First-principles data

When a neutral Se vacancy (site 1 of 4) in a sheet of Pt3Se4Te2 (27-atom cell) is calculated with LDA (remark: doubtful), the electron work function is 4.9 eV.

We ran r²SCAN on a (11-20) film of VTi<sub>2</sub>WC<sub>4</sub> (thickness ~8 Å, Hf replacing the outermost Ti atoms) and found that its electron work function is 3.8 eV.

We ran HSE06 on SnNi<sub>2</sub>Zr (10-10) (P6<sub>3</sub>/mmc) (film thickness 3.7 Å) (remark: doubtful) and found that its electron work function is 3.5 eV.

We ran optB86b-vdW on a (001) film of PdTiP (around 11 Å in thickness, indices relative to the ordered structure's axes) and found that its electron work function is 4.1 eV.

We ran r²SCAN on ZnRh<sub>2</sub> (001) (I4/mmm) (film thickness 16.4 Å) and found that its electron work function is 5.1 eV.

We ran MS-PBEl on the (001) surface of Hf8Al (I4/mmm) (4.3 Å film) and found that its electron work function is 3.7 eV.

When Sn<sub>2</sub>AgAuCo (11-20) (P3m1) (film thickness 4.3 Å) is calculated with LDA (remark: doubtful: the cells may differ in a second way, such as a distortion that only some of them made, so their differences needn't come from the stated change), the electron work function is 4.3 eV.

When the (100) surface of Sc2PdZn6 (C2/m) (9.0 Å film) is calculated with HSE06, the electron work function is 3.6 eV.

When ordered Hf<sub>0.5</sub>Zr<sub>0.5</sub>As<sub>0.5</sub>P<sub>0.5</sub> (11-20) (P-3m1) (film thickness 9.2 Å) is calculated with r²SCAN, the electron work function is 3.9 eV.

We ran PBEsol on PtMgLiSb (110) (F-43m) (film thickness 9.1 Å) (remark: doubtful) and found that its electron work function is 2.8 eV.

When a (10-10) film of La<sub>2</sub>Mg<sub>6</sub>Ge<sub>3</sub> (≈7-Å-thick layer with the outermost Ge substituted by Si, indices in the ordered crystal's lattice basis) is calculated with LDA, the electron work function is 4.0 eV.

We ran r²SCAN on Rh<sub>4</sub>Ru (10-11) (R-3m) (film thickness 4.6 Å) and found that its electron work function is 5.0 eV.

When Sn<sub>4</sub>PtIr (101) (P4/mmm) (film thickness 3.7 Å) is calculated with r²SCAN, the electron work function is 4.2 eV.

When the (100) surface of Zr3Fe (Cmcm) (4.9 Å film) is calculated with r²SCAN, the electron work function is 3.3 eV.

When the (11-20) surface of FePt3Ni3 (R3m) (5.3 Å film) is calculated with PBEsol, the electron work function is 5.0 eV.

When AuAsTe (100) (C2/m) (film thickness 17.7 Å) is calculated with HSE06, the electron work function is 4.8 eV.

We ran optB88-vdW on a (010) film of In<sub>3</sub>ZrHf<sub>2</sub> (thickness ≈ 13 Å, indexed as {110} in the underlying tetragonal cell, Ga substituted for the outermost In) and found that its electron work function is 3.9 eV.

We ran r²SCAN on RuMn<sub>5</sub>Nb<sub>6</sub> (001) (Immm) (film thickness 6.5 Å) (remark: doubtful) and found that its electron work function is 4.4 eV.

We ran SOGGA on GaV<sub>5</sub>Ge<sub>2</sub> (101) (I4/mcm) (film thickness 10.6 Å) and found that its electron work function is 4.3 eV.

When the (110) surface of Sc2FeAg (P4/mmm) (4.4 Å film) is calculated with PBEsol (remark: doubtful), the electron work function is 3.1 eV.

When ZnCu<sub>4</sub>La<sub>5</sub> (101) (P4/mmm) (film thickness 14.1 Å) is calculated with r2SCAN+rVV10, the electron work function is 3.4 eV.

When Zn<sub>2</sub>CuY<sub>3</sub>Mg<sub>3</sub> (10-10) (P-62m) (film thickness 6.4 Å) is calculated with r²SCAN, the electron work function is 3.0 eV.

We ran HSE06 on D03 Fe<sub>3</sub>Ge (110) (film thickness 8.0 Å) and found that its electron work function is 4.5 eV.

When the (110) surface of NbPt2 (Immm) (9.1 Å film) is calculated with PBEsol, the electron work function is 4.9 eV.

We ran HSE06 on the (110) surface of MgIrZn (I4mm) (13.3 Å film) and found that its electron work function is 4.3 eV.

We ran HISS+SOC on PdNb<sub>2</sub> (100) (Fmmm) (film thickness 7.2 Å) and found that its electron work function is 3.7 eV.

When VNb<sub>2</sub>Se<sub>4</sub> (010) (C2/m) (film thickness 8.6 Å) is calculated with HSE06 (remark: not the ground state), the electron work function is 4.6 eV.

When the (101) surface of Nb4Ru5Zn (P4/mmm) (12.3 Å film) is calculated with PBEsol, the electron work function is 4.1 eV.

We ran v2-sregTM on the (100) surface of Co2NiAl5 (I4mm) (9.9 Å film) and found that its electron work function is 4.6 eV.

We ran HSE06 on PdMg<sub>3</sub> (11-20) (P6<sub>3</sub>/mmc) (film thickness 11.5 Å) and found that its electron work function is 3.8 eV.

We ran PBEsol on AlY<sub>8</sub> (110) (I4/mmm) (film thickness 14.8 Å) and found that its electron work function is 3.1 eV.

When SnNiRhLaSb (100) (P4/nmm) (film thickness 8.8 Å) is calculated with PBEsol, the electron work function is 4.0 eV.